Calculated properties

Compound  Symmetry  expt.  Theory  Result
ScMo3O7(OH)  P63mc  -  r2SCAN+U  crystal density 5.30 g/cm³; E_hull (compound itself excluded from the hull) 165 meV atom⁻¹
half-Heusler BiCoZr  -  -  r2SCAN  crystal density 10.09 g/cm³; E_hull (compound itself excluded from the hull) -94 meV atom⁻¹; E_coh per atom 4.65 eV/atom
HfTa7Ge8As7Se  P4mm  -  r2SCAN  crystal density 10.60 g/cm³; E_hull (compound itself excluded from the hull) 44 meV atom⁻¹; E_coh per atom 5.28 eV/atom; density of states at the Fermi energy 0.25 per eV per atom
TaTe  P4/nmm, #129  -  r2SCAN+D4  crystal density 10.64 g/cm³; E_hull (compound itself excluded from the hull) 231 meV atom⁻¹; density of states at the Fermi energy 0.66 per eV per atom
Pd4CuH2  C2/m  -  r2SCAN  crystal density 10.60 g/cm³; E_hull (compound itself excluded from the hull) 46 meV atom⁻¹; E_coh per atom 3.62 eV/atom; density of states at the Fermi energy 0.28 per eV per atom
Pm3S4  I-43d, #220  -  r2SCAN+rVV10  crystal density 6.11 g/cm³; E_hull (compound itself excluded from the hull) 34 meV atom⁻¹; density of states at the Fermi energy 0.65 per eV per atom
NF7C  Cm, #8  -  r2SCAN+rVV10  crystal density 2.27 g/cm³; E_hull (compound itself excluded from the hull) 6 meV atom⁻¹; E_coh per atom 3.42 eV/atom
ReSc3N4  Pm-3m, #221  -  PBEsol  crystal density 7.46 g/cm³; E_hull (compound itself excluded from the hull) 137 meV atom⁻¹; density of states at the Fermi energy 0.55 per eV per atom
In2SrP2  P63/mmc, #194  -  r2SCAN+rVV10  crystal density 4.83 g/cm³; E_hull (compound itself excluded from the hull) -72 meV atom⁻¹; E_coh per atom 3.65 eV/atom
Bi4Cu3La3  I-43d, #220  -  r2SCAN+rVV10  crystal density 9.52 g/cm³; E_coh per atom 4.31 eV/atom
DyTlI3Br  Pc, #7  -  r2SCAN+rVV10  crystal density 5.58 g/cm³
AgIrMg2  Fm-3m, #225  -  r2SCAN  crystal density 9.04 g/cm³; E_hull (compound itself excluded from the hull) 16 meV atom⁻¹; E_coh per atom 3.65 eV/atom; density of states at the Fermi energy 0.33 per eV per atom
bixbyite Al2O3  Ia-3, #206  Al2O3 (rhombohedral, R-3c): cohesive energy 6.38 eV per atom (atomization enthalpy at 298 K, thermochemical cycle); Al2O3 (α, R-3c): density 3.95 g/cm³ (298 K)  r2SCAN  crystal density 3.86 g/cm³; E_hull (compound itself excluded from the hull) 40 meV atom⁻¹; E_coh per atom 6.41 eV/atom
TlMoBr4  P21/c  -  r2SCAN  crystal density 5.43 g/cm³; E_hull (compound itself excluded from the hull) 13 meV atom⁻¹; E_coh per atom 3.03 eV/atom
MgV2O10P2  P21/c, #14  -  r2SCAN+U  crystal density 3.40 g/cm³; E_hull (compound itself excluded from the hull) 5 meV atom⁻¹
BaGe2Te5  I-42m, #121  -  r2SCAN+rVV10  crystal density 4.22 g/cm³; E_hull (compound itself excluded from the hull) 148 meV atom⁻¹; E_coh per atom 3.29 eV/atom
MoO3  P63cm  MoO3 (Pnma): density 4.7 g/cm³ (298 K)  r2SCAN+U  crystal density 3.91 g/cm³; E_hull (compound itself excluded from the hull) 9 meV atom⁻¹
GaZnCo2  I4/mmm, #139  -  r2SCAN  crystal density 8.93 g/cm³; E_hull (compound itself excluded from the hull) 50 meV atom⁻¹; E_coh per atom 3.49 eV/atom; density of states at the Fermi energy 0.54 per eV per atom
Nb6InS8  P-3, #147  -  r2SCAN  crystal density 5.61 g/cm³; E_hull (compound itself excluded from the hull) -1 meV atom⁻¹; E_coh per atom 5.51 eV/atom; density of states at the Fermi energy 0.19 per eV per atom
BPON2  P21  -  r2SCAN  crystal density 3.12 g/cm³; E_coh per atom 5.72 eV/atom
HoNbO3  Pca21  -  r2SCAN+U  crystal density 8.07 g/cm³; E_hull (compound itself excluded from the hull) -46 meV atom⁻¹
Ti2VO6  P42/mnm  -  r2SCAN+U  crystal density 4.37 g/cm³; E_hull (compound itself excluded from the hull) 21 meV atom⁻¹
BiBaLi2F6  Fm-3m, #225  -  r2SCAN  crystal density 6.42 g/cm³; E_hull (compound itself excluded from the hull) 235 meV atom⁻¹; E_coh per atom 4.29 eV/atom; density of states at the Fermi energy 0.11 per eV per atom
orthorhombic IrSi  -  density 13.065 g/cm³ (X-ray)  PBEsol  crystal density 13.07 g/cm³; E_hull (compound itself excluded from the hull) -36 meV atom⁻¹; density of states at the Fermi energy 0.37 per eV per atom
SOF2  Pmn21, #31  -  r2SCAN+rVV10  crystal density 2.21 g/cm³; E_hull (compound itself excluded from the hull) 19 meV atom⁻¹; E_coh per atom 3.56 eV/atom
HfCuCsTe3  Cmcm, #63  -  r2SCAN+rVV10  crystal density 6.63 g/cm³; E_hull (compound itself excluded from the hull) -19 meV atom⁻¹; E_coh per atom 4.10 eV/atom
ZnCdHg2SeS3  P1, #1  -  r2SCAN+rVV10  crystal density 6.39 g/cm³; E_hull (compound itself excluded from the hull) 42 meV atom⁻¹; E_coh per atom 2.57 eV/atom
La2MnO4  P42/ncm  -  r2SCAN+U  crystal density 6.39 g/cm³; E_hull (compound itself excluded from the hull) 71 meV atom⁻¹
OsWTi2  Fm-3m, #225  -  r2SCAN  crystal density 12.90 g/cm³; E_hull (compound itself excluded from the hull) 132 meV atom⁻¹; E_coh per atom 6.68 eV/atom; density of states at the Fermi energy 0.88 per eV per atom
HfCsO2F  P4/mmm, #123  -  r2SCAN+rVV10  crystal density 7.87 g/cm³; E_hull (compound itself excluded from the hull) 231 meV atom⁻¹; E_coh per atom 6.06 eV/atom
IrTe3  Pca21  IrTe3 (phase not stated): density 9.5 g/cm³ (298 K)  r2SCAN+rVV10  crystal density 9.45 g/cm³; E_hull (compound itself excluded from the hull) 16 meV atom⁻¹; E_coh per atom 4.05 eV/atom; density of states at the Fermi energy 0.15 per eV per atom
V4Sr2KSi2N11  P4bm, #100  -  r2SCAN  crystal density 3.76 g/cm³; E_hull (compound itself excluded from the hull) 56 meV atom⁻¹; E_coh per atom 5.38 eV/atom